Calculated properties

formula	symmetry	functional	remark	computed energy difference ΔE (absorption onset minus band gap) [eV]	photon energy at which the direct absorption coefficient reaches 10 μm⁻¹ [eV]	direct-transition absorption coefficient α(589 nm) [per μm]	ideal solar cell efficiency for a 0.5 μm thick absorber with direct absorption only [%]
K2Cd2O3	P21/c	r²SCAN shifted to the HSE06 gap	-	0.03	2.73	3.7	23.1
LiCe2CuO2Te2	P-4m2	r²SCAN shifted to the HSE06 gap	-	0.21	3.46	0.00	6.4
LiGd2OsO6	P21/c	r²SCAN shifted to the HSE06 gap	-	0.05	2.88	0.00	8.5
NaCuZrSeS2	Cmcm	r²SCAN shifted to the HSE06 gap	-	0.02	2.44	5.8	29.2
silver sulphide (Ag2S)	Cmcm	r²SCAN shifted to the HSE06 gap	-	0.17	2.81	0.00	14.3
AgCuFe2O4	P-6m2	r²SCAN+U shifted to the HSE06 gap	-	0.19	2.19	4.3	20.0
Ba3CrPu2O9	P-3m1	r²SCAN shifted to the HSE06 gap	-	0.11	1.91	12	24.7
KHg2AlBr4	P1	r²SCAN+rVV10 shifted to the HSE06 gap	-	0.00	2.58	0.00	14.4
K2BaHg2Se4	C2/m	r²SCAN+rVV10 shifted to the HSE06 gap	-	0.13	2.45	7.3	27.0
La3Te4Br	Pnma	r²SCAN+rVV10 shifted to the HSE06 gap	-	0.79	2.47	6.1	8.5
AcRhF7	P21	r²SCAN shifted to the HSE06 gap	-	0.18	3.47	0.00	5.2
RbLiIrCl6	P312	r²SCAN+rVV10 shifted to the HSE06 gap	-	0.01	1.39	0.00	20.7
Na2CuMnCl6	P1	r²SCAN+U shifted to the HSE06 gap	-	0.09	2.33	0.00	9.1
Rb3Sr2UTe6	C2/m	r²SCAN+rVV10 shifted to the HSE06 gap	-	0.07	1.76	8.3	29.2
Ra3Mn2RuO9	R3m	r²SCAN+U shifted to the HSE06 gap	-	0.29	2.70	1.4	19.0
Cr2MoSiO6	P1	r²SCAN+U shifted to the HSE06 gap	-	0.29	2.85	0.00	11.0
Rb2Re3S6	C2/c	r²SCAN shifted to the HSE06 gap	-	0.23	2.76	0.00	13.8
TlInVBr6	P-31c	r²SCAN+U+rVV10 shifted to the HSE06 gap	-	0.12	2.83	0.00	7.2
Mg4ReN5	I4	r²SCAN shifted to the HSE06 gap	-	0.15	2.50	0.00	14.3
Ba3MgNp2O9	P-3m1	r²SCAN shifted to the HSE06 gap	-	0.04	3.28	0.00	8.7
KTbTe4	P4/nbm	r²SCAN+rVV10 shifted to the HSE06 gap	4f levels left out	1.22	1.99	14	5.9
LiInNb3Cl9	P-1	r²SCAN shifted to the HSE06 gap	-	0.05	1.50	0.00	19.2
palladium bromide (PdBr2)	C2/c	r²SCAN+rVV10 shifted to the HSE06 gap	-	0.55	2.62	0.00	10.8
KCu2AsS3	P-1	r²SCAN shifted to the HSE06 gap	-	0.07	2.62	0.00	16.9
KNaSe5	Cm	r²SCAN+rVV10 shifted to the HSE06 gap	-	0.47	1.96	17	19.3
Fe3Te2Se	Cmm2	r²SCAN+rVV10 shifted to the HSE06 gap	-	0.27	1.97	19	27.0
Bi4MnSe7	Cm	r²SCAN+rVV10 shifted to the HSE06 gap	-	0.19	1.84	27	28.5
Ba5Sn2P6	Pbam	r²SCAN+rVV10 shifted to the HSE06 gap	-	0.31	2.09	10	20.2
Rb5AgO2(CO3)	Pmm2	r²SCAN+rVV10 shifted to the HSE06 gap	-	0.67	4.26	0.00	3.4
Li7MoO6	P1	r²SCAN+U shifted to the HSE06 gap	-	0.10	3.97	2.6	13.7
LiInMo3O8	P3m1	r²SCAN+U shifted to the HSE06 gap	-	0.00	2.94	0.00	9.0
AgRhGeS4	Imma	r²SCAN shifted to the HSE06 gap	-	0.14	2.14	9.3	26.3